HSE06 on r2SCAN geometries predicts that an In atom (neighbours O at 2.09, 2.12 and 2.17 Å; H at 1.91 Å; nearest metal Ga at 3.17 Å; 1.71 Å from the defect) with the most spin in its sphere at an O vacancy holding one H (charge 0; as H on metal; the missing O was bonded to 2 In and 1 Ga; nearest metals In at 1.7 Å, Ga at 2.0 Å, In at 2.2 Å, Zn at 3.8 Å and In at 3.9 Å) in amorphous In-Ga-Zn oxide (In:Ga:Zn = 2:1:1) (remark: not checked against measurements; a learned potential made the glass; it may ionize in a larger cell; this method's Ga and In couplings were 30 to 70% too small in two measured radicals; the isotropic part lacks core polarization; this form is never the stable one in HSE06) has an a_iso(¹¹⁵In) of 2404 MHz, a principal value of A(¹¹⁵In) with the smallest magnitude of 2336 MHz, a ¹¹⁵In hyperfine coupling tensor principal component (intermediate in magnitude) of 2342 MHz and a ¹¹⁵In hyperfine interaction along the principal axis of strongest coupling of 2535 MHz.
HISS predicts that a •N=Si2 center near the Si₃N₄ interface with polar GaN surfaces (depth 4.6 Å in a-Si₃N₄ from interface 2 with the N face (0001̄) of GaN) (remark: one site in one model; shallow levels aren't counted; the defect moves or rebonds away from this site) has an equilibrium charge state with EF = E_VBM of GaN of 1 e and a lowest-energy charge state with the Fermi level at the GaN CBM of -1 e.
optB88-vdW//rev-vdW-DF2 predicts that MeCp-precovered Rh(111) (1.9 ligands/nm²) with adsorbed HI (A = 1.57 nm²) (remark: the same calculation in rev-vdW-DF2 missed its lab check on clean surfaces; a bond is so stretched that an adsorbate may be little more than its pieces; includes a transfer of charge that depends on the cell, and is probably overstated; an adsorbed state may be short-lived; the clean surface's cell may differ in width) has a weakening of adsorption relative to the clean surface (positive if weaker) of -0.03 eV.
optB88-vdW//rev-vdW-DF2 gives the dissociation of BHOC(CF₃)(CHC(CF₃)(O))* into hfac* and BH* on the Ir(100) surface (hfac: hexafluoroacetylacetonate) (remark: the same calculation in rev-vdW-DF2 missed its lab check) an ETS − EIS, with the adsorbed reactant as initial state of 0.75 eV.
ωB97M-V/SMD//B3LYP-D4 predicts that the second transition state in the aqueous oxidation of the Si-H bond of Si(CH3)3-H (a cluster model of hydrogen-rich SiC or SiCO) by HO2⁻ (3 further explicit waters, etchant at 1 mol/L, multistep oxidation; at this point: Si-H breaks) has a Wiberg bond index (WBI) for the Si-H bond to the departing group of 0.23, an intrinsic atomic orbital partial charge on the central silicon atom of 1.45 e and a leaving-hydrogen IAO charge of -0.55 e.
DD-RSH-CAM predicts that Ce_Zr in HZO (HfZrO₄) (space group #4) (atomically ordered alloy) has a r_min(Ce–O), charge state q = 0 of 2.11 Å, a magnitude of the Ce displacement from its lattice site for defect charge 0 of 0.09 Å, a r_min(Ce–O), charge state q = -1 of 2.20 Å and a magnitude of the Ce displacement from its lattice site for defect charge -1 of 0.12 Å.
r2SCAN+rVV10 predicts that the band of the Si-H stretch of SiH bonded to Ge and two Si (one mode per cell) beside the reacting site before the step SiH4(g) → SiH3* + H* (at two bonded surface atoms (bare Ge and bare Ge)) on otherwise H-covered Si(110) (1.3 nm² cell) has an average interatomic distance in the bonds that stretch of 1.497 Å and a Cartesian interatomic force constant along the bond of 15.6 eV/Å².
harmonic transition-state theory on rev-vdW-DF2 predicts that the reaction Al(C2H5)* + H* → Al* + C2H6* on Al/Cu-terminated η2-CuAl(001) (axes b < c < a) (remark: this method missed its lab check on barriers) has a log10(k_rev/s⁻¹) at 300 °C, per site at unit coverages of 0.3.
harmonic transition-state theory on rev-vdW-DF2 gives the reaction SiCl4* → SiCl3* + Cl* on Ni-terminated δ-Ni2Si(100) (axes b < a < c) precovered with 7.6 O per nm² (1.05 nm² cell) (remark: this method missed its lab check on clean surfaces' barriers; the layer has a lower arrangement that the search missed; the surface itself rearranges; counts from the reactant's rearranged layer; may include a further rebuilding of the surface; any barrier to entering the layer is left out) a decadic logarithm of the reactive sticking coefficient at 300 °C in the absence of blocking by the layer of -4.4.
optB86b-vdW on r2SCAN geometries predicts that Au on N's site in Nb4N3 (space group I4/mmm) (the lowest of the inequivalent sites, rich limits set by the pure elements or spontaneous vacancies, ignoring other compounds) (remark: not checked against measurements) has a defect formation energy of dissolved Au, Nb-rich chemical potentials, bulk Au reference of 5.24 eV and a defect formation energy of dissolved Au, N-rich chemical potentials, bulk Au reference of 7.92 eV.
r2SCAN predicts that an O atom (bonded to 3 In and 1 Zn; 2.91 Å from the defect) at interstitial H (charge +1; as a hydroxyl; nearest metals In at 2.6 Å, Zn at 2.7 Å, In at 2.7 Å, Ga at 2.7 Å and In at 3.0 Å) in amorphous In-Ga-Zn oxide (In:Ga:Zn = 2:1:2) (remark: not checked against measurements; a learned potential made the glass; without the cell's charged background, about 0.2 eV higher per unit of positive charge; with the core hole its sign may differ) has an O 1s binding energy shift without final-state effects, relative to the O average in the defect-free film of -0.14 eV and an initial-state contribution to the O 1s binding energy shift, referenced to the same atom with no defect present of 0.01 eV.
r2SCAN+rVV10 with HSE06 band edges predicts that Cr_Sb in stibnite antimony trisulfide (at the 4c position, 5 × S at ⟨d⟩ = 2.70 Å, under the growth limit most favourable to the dopant (Δμ_Cr = -1.99 eV, Δμ_Sb = 0 eV, zero = pure element)) (remark: a lower state may be missing; not checked against measurements) has a formation energy at the VBM for charge state -2 of 4.25 eV.